Computed values

formula & symmetry & case & method & remark & result \\
\hline
lautite (CuAsS) & - & As-site P (P_As), site fraction 1/16 & MACE-MPA-0 (machine-learned potential) & - & substitution energy 0.0 eV \\
MnGe2 & No. 140 & - & PBEsol+DMFT & - & maximum PM-phase persistent d-shell moment 1.460 μ_B; largest instantaneous d-shell magnetic moment 2.369 μ_B; ratio of the quasiparticle effective mass to the band mass 3.034 \\
CaPb2O2Cl2 & - & sheet & HSE06 hybrid DFT & - & EA 2.7 eV \\
ordered Zr2CTe0.5Se0.5 & No. 187 & (11-20) surface, film 5.2 angstroms in thickness & r2SCAN meta-GGA & - & γ_surf 1.8 J m-2 \\
ScPdZn4 & No. 216 & - & r2SCAN+SOC & - & D(E) averaged from about 0.4 eV below to about 0.4 eV above EF 0.620 states/eV per atom \\
Co3CuAl2 & No. 99 & (110) surface, film 5.9 angstroms in thickness & r2SCAN meta-GGA & - & D(E) averaged from about 0.2 eV below to about 0.2 eV above EF 0.621 states/eV per atom; spin polarisation near the Fermi level -52.08 %; largest on-site spin moment 1.753 μ_B \\
NaLiTeF6 & No. 149 & - & TASK & - & harmonic mean of the directional hole effective masses 2.464 m₀ \\
In3PAs2 & No. 164 & neutral P vacancy (V_P), 24-atom supercell, referenced to the pure elements & r2SCAN meta-GGA & doubtful: it includes the strain energy of another functional's geometry & formation energy 0.4 eV \\